Calculated properties

Q: What does r²SCAN+rVV10 give for one Sr atom on free-standing monolayer 1T-PtS2 with one S vacancy in the upper face (where it lands from below)?
A: The net Bader charge of Sr is 1.55 e, the site-projected moment of Sr (Hirshfeld scheme) is 0.00 Bohr magnetons, the total spin moment M_tot is 0.0 Bohr magnetons, the shortest Sr–S distance d_min is 2.75 Å and the shortest Sr–Pt distance d_min is 3.06 Å.

Q: What does DFT (r2SCAN) give for the N-Sr pair (N_{O}–Sr_{Zr}) in m-ZrO2 (charge -1, on the O site with 3 Zr at 2.05 to 2.16 Å, atom: Sr with 6 O at 2.29 to 2.64 Å and 1 N at 2.68 Å, part of the defect)?
A: The net Bader charge on Sr in the ground state is 1.60 e.